crystal; symmetry; system; theory; remark; result
MgSiO3 in the amorphous state; -; reaction Mg-O + NH3 → Mg-NH2 + H-O of one molecule with one Mg-O bond, at one 1.88 Å bond picked for a low product, with the attacked Mg bonded to 4 O, and the leaving O to 1 Si and 2 Mg at angles of 118° and 119° to the bond; PBE0-D3(BJ) on r²SCAN+rVV10 geometries; a learned potential made the glass; "calculated gap of the cell at Γ (before the molecule comes) 6.18 eV; calculated gap of the cell at Γ (with the molecule beside it, before it reacts) 6.37 eV"
InGaZnO4; P2/m; Re on Ga's site, Ga and Zn ordered in rows, charge +2, spin 1, about Cs symmetry, nucleus: Ga with 4 O at 1.85 to 1.91 Å, 3.26 Å from the atom with the most spin; DD-PBE0 on HSE06 geometries; -; "quadrupole coupling eQVzz/h of ⁶⁹Ga 11.6 MHz; net spin on the atom (in its Voronoi cell) 0.008 electrons"
decomposition of adsorbed Ir(hfac)(CO) to adsorbed Ir(CO) and adsorbed hexafluoroacetylacetonate on Ir(100); -; hfac: hexafluoroacetylacetonate; harmonic transition-state theory on RPBE//rev-vdW-DF2; "a bond is so stretched that an adsorbate may be little more than its pieces; the barrier may be too low, as DFT didn't follow the whole path"; "log10 of the forward rate constant in s⁻¹ (200 °C) 4.9; log10 of the forward rate constant in s⁻¹ (300 °C) 6.2; log10 of the forward rate constant in s⁻¹ (400 °C) 7.2"
tantalum(III) nitride (TaN); P-6m2; Cd dissolved, rich limits set by the pure elements or spontaneous vacancies, ignoring other compounds; r2SCAN; "this method missed its lab check; a structure wasn't relaxed in its final electronic state; may not be converged with the cell's size; this route is in doubt"; "equilibrium activation energy of diffusion by N vacancies, from its most stable site (Ta-rich) 11.32 eV; equilibrium activation energy of diffusion by N vacancies, from its most stable site (N-rich) 19.28 eV"
ReF6 + AlI3 → ReF5I + AlFI2 ligand-exchange transition state in the gas phase; -; doublet path, step 2 of 2; ωB97X-D3(BJ); -; "Al-F distance (bond that the reaction forms) 1.71 Å; Al-F Mayer bond order (bond that the reaction forms) 0.84"
h-BN; P63/mmc; O on N's site next to O on N's site, at the measured lattice, charge -1, spin 1/2, about C1 symmetry, nucleus: O with 2 B at 1.40 to 1.41 Å, part of the defect, 1.41 Å from the atom with the most spin; r²SCAN on HSE06 geometries; -; "quadrupole coupling eQVzz/h of ¹⁷O 6.08 MHz; net spin on the atom (in its Voronoi cell) 0.079 electrons"
4H-SiC; P63mc; vanadium (V, which isn't a vacancy) on C's site, on the 2a site with 4 Si neighbours at a mean 1.89 Å; DD-RSH-CAM; this method missed its lab check on levels; "zero phonon line (electron capture at charge +2) 1.96 eV; relaxation energy (electron capture at charge +2) 0.37 eV; mean phonon energy (electron capture at charge +2) 70 meV; lower bound on the Huang Rhys factor (electron capture at charge +2) 5.3; classical barrier to nonradiative capture (electron capture at charge +2) 1.70 eV; emission peak if radiative (electron capture at charge +2) 1.59 eV"
InAl3As4; P-43m; Ir on Al's site, an ordered alloy; HSE06; -; "distance from the Ir atom to its nearest neighbour, As (charge +2) 2.37 Å; displacement of the Ir atom from the lattice site (charge +2) 0.01 Å; distance from the Ir atom to its nearest neighbour, As (charge +1) 2.40 Å; displacement of the Ir atom from the lattice site (charge +1) 0.02 Å; distance from the Ir atom to its nearest neighbour, As (charge 0) 2.40 Å; displacement of the Ir atom from the lattice site (charge 0) 0.11 Å"
elemental silicon (Si); -; complex of an O interstitial and Se at a substitutional site, charge +1, spin 1/2, about Cs symmetry; PBEsol on HSE06 geometries; probably depends on the cell's size; "net spin on all the O atoms 0.01 electrons; net spin on all the Se atoms 0.04 electrons; net spin on all the Si atoms 0.96 electrons"
CuAl2(001) surface reaction CH3CH(CH2)CH3* → CH3C(CH2)CH3* + H* (θ phase, Al-terminated slab, 8.2 at./nm² of preadsorbed N); -; 1.46 nm² cell; rev-vdW-DF2; "this method missed its lab check on clean surfaces' barriers; the surface itself rearranges; the layer rearranges into a higher form than its reference, and a lower one may exist; the layer has a lower arrangement that the search missed; the search may have missed a lower arrangement of the layer; may include a further rebuilding of the surface"; activation barrier from the adsorbed reactant 0.91 eV
(101)-oriented alpha-cristobalite SiO2 with 4.9 Q3 Si-OH surface sites per nm²; -; "band of the Si-O stretch of OH bonded to Hf and Si (mixed with the torsion of OH bonded to Si; 2 modes per cell) at the reacting site before the step Hf-O-H* + SiCl4 → Hf-O-SiCl3* + HCl (earlier: HfCl4 binds at O-H and loses Cl as HCl, then H2O replaces the grafted group's Cl with OH, releasing HCl (three times)), 1.6 nm² cell"; PBEsol; "not checked against measurements; rough, from few k-points"; infrared intensity (per cell, summed over both in-plane directions) 320 km/mol
substrate-free HfO2 film with a thickness of 8 cation layers, cut parallel to the (101) plane of the polar Pca21 crystal; -; polar axis c, with 3 × (O added as a peroxide) on each face per 36 Å² cell; r²SCAN+rVV10; not checked against measurements; "spacing between cation layers 1 and 2 (counted from the polarization's positive face) 1.677 Å; spacing between cation layers 2 and 3 (counted from the polarization's positive face) 2.049 Å"